MACE-MPA-0 (machine-learned potential) run on hexagonal titanium diboride, neutral V_B center, Ti-rich case, periodic cell with 24 atoms finished: defect formation energy = 1.18 eV
GGA-PBE run on ordered Ga0.5Al0.5As0.75Sb0.25 (space group R3m), neutral Al_Ga center (next to 4 As), 32-atom supercell, referenced to the pure elements (remark: doubtful) finished: defect formation energy = -0.26 eV
PET-OMat-S+D3(BJ) (machine-learned potential) run on ordered Ga0.5Al1.5BN3 (space group Cm), neutral Ga_B center (site 1 of 2), 36-atom supercell, referenced to the pure elements finished: defect formation energy = 0.80 eV
GGA-PBEsol run on GeSi2C2Sn (space group P3m1), neutral Si-on-Sn antisite (site 2 of 2), 36-atom cell, from the pure elements (remark: doubtful: it includes the strain energy of another functional's geometry) finished: defect formation energy = -1.44 eV
SevenNet-0 (machine-learned potential) run on NbMoTe4 (space group P-6m2), neutral H_i center, 24-atom supercell, referenced to the pure elements (remark: doubtful: it includes the strain energy of another functional's geometry) finished: defect formation energy = -0.19 eV
GGA-PBE run on YTiSi (space group P4/nmm), neutral V_Si center, 24-atom supercell, referenced to the pure elements finished: defect formation energy = 3.23 eV
SevenNet-0 (machine-learned potential) run on Si (elemental silicon) (space group R-3m), neutral Cu_i center, biaxially strained by -2% in the (111) plane, supercell of 32 atoms, pure-element chemical potentials finished: defect formation energy = 0.74 eV
revTPSS run on MgAlB4 (space group Immm), neutral V_Al center, 24-atom supercell, referenced to the pure elements (remark: doubtful: it includes the strain energy of another functional's geometry) finished: defect formation energy = 2.30 eV
MACE-MPA-0 (machine-learned potential) run on Pb2SeTe (space group R-3m), neutral Te-on-Se antisite, 28-atom cell, from the pure elements finished: defect formation energy = 0.34 eV
revPBE+D3 run on GaAlN2 (space group P3m1), neutral Ga vacancy, 36-atom cell, from the pure elements (remark: doubtful: it includes the strain energy of another functional's geometry) finished: defect formation energy = 7.57 eV
SevenNet-l3i5 (machine-learned potential) run on La5YO9 (space group Cm), neutral V_La center (site 1 of 5), 45-atom supercell, referenced to the pure elements finished: defect formation energy = 11.32 eV
GGA-PBEsol run on ZrWN2 (space group P3), neutral V_Zr center (6-fold site), 36-atom supercell, referenced to the pure elements finished: defect formation energy = 4.43 eV
GGA-PBEsol run on BAl3P2As2 (space group P3m1), neutral Al-on-As antisite (next to 1 Al and 3 B), 32-atom cell, from the pure elements finished: defect formation energy = 1.88 eV
GGA-PBE run on cubic zirconium(III) nitride, neutral V_N center, N-rich case, periodic cell with 32 atoms finished: defect formation energy = 3.15 eV
DFT-LDA run on ScTaB4 (space group Pmmm), neutral V_Sc center, 24-atom supercell, referenced to the pure elements (remark: doubtful: it includes the strain energy of another functional's geometry) finished: defect formation energy = 5.57 eV
PBEsol+D3 run on Al5P4As (space group R3m), neutral Al vacancy (site 3 of 5), 30-atom cell, from the pure elements (remark: doubtful: it includes the strain energy of another functional's geometry) finished: defect formation energy = 5.04 eV